Computed values

According to r2SCAN meta-GGA, an O atom (bonded to 1 In and 2 Ga; 3.10 Å from the defect) at an O vacancy (charge +2; the missing O was bonded to 1 In, 1 Ga and 1 Zn; nearest metals Zn at 2.3 Å, Zn at 2.8 Å, Ga at 3.0 Å, Ga at 3.0 Å and In at 3.2 Å) in amorphous InGaZnO4 quenched at 3 K/ps (remark: not checked against measurements; a learned potential made the glass; without the cell's charged background, about 0.2 eV higher per unit of positive charge; with the core hole its sign may differ) has an O 1s XPS binding energy shift (initial-state approximation) referenced to the mean of all O sites in the defect-free film of 0.41 eV and an initial-state ΔBE(O 1s) vs. the same atom without the defect of 0.16 eV.